Simulation summary

intermetallic MgPtCd4 [F-43m]; r2SCAN; total magnetic moment per atom: 0.00 μB/atom